With r2SCAN meta-GGA, we obtain for MoC (space group I4/m) (no spin) a volume of 12.9 A^3/atom.